Calculated properties

gaseous Ta(O)Me, name: methyloxotantalum by ωB97M-V//ωB97X-D3(BJ) (remark: not checked against measurements; spin-contaminated; lacks the spin-orbit correction) -> anion vertical detachment energy 1.27 eV
neutral Cd atom interacting with a neutral Ta atom in vacuum, lowest electronic state found by scalar-relativistic r2SCAN -> energy of the next electron configuration found above the lowest (1 Å apart) 0.27 eV, energy of the next electron configuration found above the lowest (1.1 Å apart) 0.57 eV, energy of the next electron configuration found above the lowest (1.2 Å apart) 0.88 eV, energy of the next electron configuration found above the lowest (1.8 Å apart) 0.71 eV, energy of the next electron configuration found above the lowest (2 Å apart) 0.46 eV, energy of the next electron configuration found above the lowest (2.2 Å apart) 0.14 eV
amorphous In-Ga-Zn oxide (In:Ga:Zn = 2:1:2), O atom (bonded to 3 In and 1 Ga; 3.02 Å from the defect) at an O vacancy (charge 0; the missing O was bonded to 1 In, 1 Ga and 1 Zn; nearest metals Ga at 1.6 Å, Zn at 1.6 Å, In at 2.0 Å, In at 3.5 Å and Ga at 3.6 Å) by r2SCAN meta-GGA (remark: not checked against measurements; a learned potential made the glass; with the core hole its sign may differ) -> initial-state O 1s binding-energy shift (relative to its element's mean in the defect-free film) 0.28 eV, initial-state O 1s binding-energy shift (relative to the same atom without the defect) 0.11 eV
S in place of one Si atom 2.7 Å below the Si-terminated IrSi(011) surface, axes b < a < c by RPBE on rescaled rev-vdW-DF2 geometries (remark: the same calculation in rev-vdW-DF2 missed its lab check on pure metals; reference state: a whole plane shifted sideways, so it may depend on the slab's size) -> segregation energy (from the like site 4.5 Å deep, negative if this site is favored) 0.45 eV
Ru (0001), bare, reaction Mo(NtBu)2(NMe2)2 → Mo(NtBu)(NMe2)2* + NtBu* (Mo(NtBu)2(NMe2)2 = bis(tert-butylimido)bis(dimethylamido)molybdenum), 1.57 nm² cell by RPBE//r2SCAN+rVV10 (remark: not checked against measurements; other bonds change too) -> reaction energy (from the separated reactants to the adsorbed products) -0.51 eV
the reaction TiI4* → TiI3* + I* on Si-terminated C49-TiSi2(021) (axes a < c < b) by harmonic transition-state theory on rev-vdW-DF2 (remark: this method missed its lab check on barriers; the saddle has no imaginary mode on a rigid slab; the surface itself rearranges; it probably has a faster way to split) -> log10 of the backward rate constant in s⁻¹ (300 °C, per site at unit coverages) 6.3, log10 of the reaction probability per collision from the gas (300 °C) 0.0
gallium arsenide, vacant As site (Vac_{As}), net spin 1 μB at charge 0 and 0 μB at charge -1 by DD-r2SCAN (remark: one charge is never the lowest (negative U); one vibration describes it poorly; such values missed their lab check) -> effective phonon energy (charge 0, along the 0/-1 configuration coordinate) 10 meV, Huang Rhys factor (charge -1, from the geometry of charge 0) 48, effective phonon energy (charge -1, along the 0/-1 configuration coordinate) 14 meV
the third intermediate in the aqueous cleavage of the Si-Si bond of SiH2-SiH2 in the ring SiH2(SiH2)3 (a cluster model of amorphous silicon) by F⁻, 3 further explicit waters, etchant at 1 mol/L, associative path; at this point: with the bond broken and a new group on the center by ωB97M-V/SMD//B3LYP-D4 -> intrinsic atomic orbital charge on the central Si 0.90 e, intrinsic atomic orbital charge on the leaving Si -0.37 e
α-Al2O3 [R-3c], C on O's site next to N on O's site, charge 0, spin 1/2, about C1 symmetry, nucleus: Al with 5 O at 1.85 to 2.06 Å, 2.38 Å from the atom with the most spin by HSE06 hybrid DFT (remark: the isotropic part lacks core polarization) -> principal ²⁷Al hyperfine value (smallest in size) 30.6 MHz, principal ²⁷Al hyperfine value (middle in size) 30.7 MHz, principal ²⁷Al hyperfine value (largest in size) 52.8 MHz
zinc-blende boron phosphide [No. 216], Ge on the P site (Ge_{P}), charge -1 by DFT (PBEsol) -> distance from Ge to B (the 4 nearest B) 2.05 Å, stretching force constant between Ge and B (the 4 nearest B) 9.9 eV/Å²
α-AlF3 (11-20), reaction Al* + 3 F* + 2 Sn(acac)2(g) → Al vacancy + AlF(acac)2(g) + 2 SnF(acac)(g) at a top Al atom (originally bonded to 5 F), 1.39 nm² cell by ωB97M-V//r2SCAN+rVV10 (remark: r2SCAN+rVV10 missed its lab check on which materials etch) -> overall reaction energy per atom removed 2.58 eV
F-43m GaAs host with oxygen incorporated at 3.7% of the arsenic lattice positions (8.1×10²⁰ cm⁻³), periodic array of neutral dopants, at the undoped r2SCAN lattice, no spin-orbit coupling by r2SCAN meta-GGA (remark: not checked against measurements; its carriers are neither clearly free nor bound; the conduction band edge is ill-defined) -> shift on doping of the lowest level into which the conduction band edge splits -1.321 eV, spectral weight of the lowest level into which the conduction band edge splits 29 %, shift on doping of the second-lowest level into which the conduction band edge splits 0.246 eV, spectral weight of the second-lowest level into which the conduction band edge splits 64 %
α-quartz silica, Fe on the Si site (Fe_{Si}), charge 0, spin 2, about C2 symmetry, nucleus: O with 1 Si at 1.62 Å and 1 Fe at 1.74 Å, 1.74 Å from the atom with the most spin, mean of 2 alike by r2SCAN on HSE06 geometries (remark: in a test radical the isotropic part was over 25% off the all-electron value) -> isotropic ¹⁷O hyperfine coupling a -20.3 MHz, axial ¹⁷O hyperfine coupling b (A∥ = a + 2b) 4.34 MHz
aqueous reaction Si(OH)3-NH2 + F⁻ + NH4⁺ (Si–N cleavage, silicon nitride cluster model), 3 further explicit waters, etchant at 1 mol/L, its parts already together, associative path by PBE0-D3(BJ)/SMD//B3LYP-D4 (remark: this method missed its lab check) -> Gibbs energy of the reactant complex relative to the separated reactants (25 °C) 13.5 kJ/mol, Gibbs energy of the first transition state relative to the separated reactants (Si-F forms and H transfer, 25 °C) 42.4 kJ/mol, Gibbs energy of the intermediate relative to the separated reactants (adduct, 25 °C) -14.1 kJ/mol, Gibbs energy of the second transition state relative to the separated reactants (Si-N breaks, 25 °C) 0.2 kJ/mol, Gibbs energy of the product complex relative to the separated reactants (25 °C) -26.0 kJ/mol
the gas-phase reaction MoCl5(SMe2) → MoCl5 + Me2S by CCSD(T)//PBE0-D3(BJ) -> bond dissociation enthalpy at 298 K 84.1 kJ/mol
the reaction CH3CHCH2* → CH3CHCH* + H* on Ni(111) by harmonic transition-state theory on r2SCAN+rVV10//rev-vdW-DF2 (remark: the same calculation in rev-vdW-DF2 missed its lab check on barriers) -> log10 of the forward rate constant in s⁻¹ (200 °C) 8.2, log10 of the forward rate constant in s⁻¹ (300 °C) 9.1, log10 of the forward rate constant in s⁻¹ (400 °C) 9.7, log10 of the backward rate constant in s⁻¹ (300 °C, per site at unit coverages) 8.1, log10 of the reaction probability per collision from the gas (300 °C) 0.0